DFT results

| Crystal | Symmetry | System | Theory | Remark | Result |
|---|---|---|---|---|---|
| Ca2BiNbO6 | R-3 | - | DFT (r2SCAN) | - | mh* (harmonic average over directions) 0.521 m_0 |
| AgInSTe | I212121 | - | DFT (PBEsol) | - | V/N 28 Å^3/atom |
| MgHg2Zn3Te6 | P3m1 | -2.4% uniaxial strain along [0001] | PET-OMAD-S+D3(BJ) (machine-learned potential) | - | energy difference ΔE with respect to the unstrained lattice 3.687 meV atom⁻¹; uniaxial stress (tension positive) -1.643 GPa |
| TiAgB | Cmcm | - | BLYP | - | electronic DOS in a window of about ±0.2 eV centered on the Fermi energy 0.435 states/eV per atom |
| Sr2PtAu3 | R-3m | - | DFT (r2SCAN) | - | electronic DOS in a window of about ±0.2 eV centered on the Fermi energy 0.477 states/eV per atom |
| BaSrHf3Se8 | Cm | on the lattice of BaSrHf3S8 | MACE-MPA-0 (machine-learned potential) | - | lowest Γ-point phonon frequency excluding acoustic modes (imaginary reported as negative) 39.21 cm-1 |
| MgGa3 | P4/mmm | - | hybrid DFT (HSE06) | doubtful: it includes the strain energy of another functional's geometry | formation energy per atom -0.1 eV per atom |
| TaRu2Si | P4/mmm | on the lattice of WRu2Si | DFT (LDA) | - | electronic DOS in a window of about ±0.2 eV centered on the Fermi energy 0.721 states/eV per atom; average Fermi velocity 4.888 10⁵ m/s |